Pnma GeSe(100) on Cmce P(010) by r2SCAN+rVV10 with HSE06 band edges → VBO (GeSe − P) -0.363 eV, CBO (GeSe − P) 0.576 eV